Sc3O (space group P6322) | MS0 | volume: 18 Å³ per atom
Sr$_2$CoAsO$_6$ (space group No. 87) | DFT (PBEsol) (remark: not the ground state) | volume: 11 Å³ per atom
PbCdSn4Te6 (space group P2/m), at 6 GPa | MACE-MPA-0 (machine-learned potential) | volume: 29 Å³ per atom
Mo4AlGeC2 (space group P-6m2), +1.2% biaxial strain in the (10-10) plane | HSE06 hybrid DFT | volume: 13 Å³ per atom